Task: estimate the r²SCAN+rVV10 result for amorphous Si28.6B11.7O29.9N29.9 (remark: a learned potential made the glass).
Answer: mass density (ρ) 2.498 g cm⁻³, modulus of elasticity in tension 131 GPa, mean cationic coordination number ⟨CN⟩ 3.65, average bond distance 1.628 Å and formation energy relative to the pure elements -1.80 eV atom⁻¹

Q: What does r²SCAN+rVV10 give for amorphous silicon nitride (Si3N4) (remark: a learned potential made the glass)?
A: The mass density (ρ) is 3.105 g cm⁻³, the modulus of elasticity in tension is 275 GPa, the mean cationic coordination number ⟨CN⟩ is 4.03, the average bond distance is 1.742 Å and the formation energy relative to the pure elements is -1.08 eV atom⁻¹.

Q: What does r²SCAN+rVV10 give for amorphous zirconium titanium lanthanum oxide (Zr0.5Ti0.42La0.08O1.96) (remark: a learned potential made the glass)?
A: The mass density (ρ) is 5.001 g cm⁻³, the modulus of elasticity in tension is 125 GPa, the mean cationic coordination number ⟨CN⟩ is 6.28, the average bond distance is 2.106 Å and the formation energy relative to the pure elements is -3.54 eV atom⁻¹.

Task: estimate the r²SCAN+rVV10 result for amorphous zinc silicon tungsten oxide (Zn0.53Si0.3W0.17O1.64) (remark: a learned potential made the glass).
Answer: mass density (ρ) 4.705 g cm⁻³, modulus of elasticity in tension 64.9 GPa, mean cationic coordination number ⟨CN⟩ 4.28, average bond distance 1.850 Å and formation energy relative to the pure elements -2.22 eV atom⁻¹

Task: estimate the DFT-r2SCAN result for amorphous Co-B-Nb (12 at.% B and 8 at.% Nb, balance Co) (remark: a learned potential made the glass).
Answer: mass density (ρ) 8.611 g cm⁻³, average coordination number 12.3, average bond distance 2.487 Å and formation energy relative to the pure elements 0.0543 eV atom⁻¹

Task: estimate the DFT-r2SCAN result for amorphous Fe-B-Si (19 at.% B and 15 at.% Si, balance Fe) (remark: a learned potential made the glass).
Answer: mass density (ρ) 6.803 g cm⁻³, average coordination number 11.9, average bond distance 2.459 Å and formation energy relative to the pure elements -0.0590 eV atom⁻¹

Q: What does r²SCAN+rVV10 give for amorphous silicon boron phosphorus oxide (Si0.62B0.33P0.05O1.86) (remark: a learned potential made the glass)?
A: The mass density (ρ) is 2.121 g cm⁻³, the modulus of elasticity in tension is 48.7 GPa, the mean cationic coordination number ⟨CN⟩ is 3.68, the average bond distance is 1.547 Å and the formation energy relative to the pure elements is -2.79 eV atom⁻¹.

Q: What does DFT-r2SCAN give for amorphous Fe-B-P (21 at.% B and 9 at.% P, balance Fe) (remark: a learned potential made the glass)?
A: The mass density (ρ) is 7.032 g cm⁻³, the average coordination number is 11.9, the average bond distance is 2.450 Å and the formation energy relative to the pure elements is -0.0677 eV atom⁻¹.

Task: estimate the r²SCAN+rVV10 result for amorphous lanthanum hafnium lead oxide (La0.5Hf0.45Pb0.05O1.7) (remark: a learned potential made the glass).
Answer: mass density (ρ) 7.621 g cm⁻³, modulus of elasticity in tension 93.9 GPa, mean cationic coordination number ⟨CN⟩ 6.40, average bond distance 2.319 Å and formation energy relative to the pure elements -3.65 eV atom⁻¹

Task: estimate the DFT-r2SCAN result for amorphous CaLa (remark: a learned potential made the glass).
Answer: mass density (ρ) 3.710 g cm⁻³, average coordination number 12.3, average bond distance 3.854 Å and formation energy relative to the pure elements 0.108 eV atom⁻¹

Q: What does r²SCAN+rVV10 give for amorphous Si18.8Y11.5Al8.1O50.5N11.1 (remark: a learned potential made the glass)?
A: The mass density (ρ) is 3.572 g cm⁻³, the modulus of elasticity in tension is 112 GPa, the mean cationic coordination number ⟨CN⟩ is 4.82, the average bond distance is 1.960 Å and the formation energy relative to the pure elements is -2.92 eV atom⁻¹.

Q: What does r²SCAN+rVV10 give for amorphous Te-Ge (27 at.% Ge, balance Te) (remark: a learned potential made the glass)?
A: The mass density (ρ) is 5.368 g cm⁻³, the modulus of elasticity in tension is 19.2 GPa, the average coordination number is 2.63, the average bond distance is 2.692 Å and the formation energy relative to the pure elements is 0.0715 eV atom⁻¹.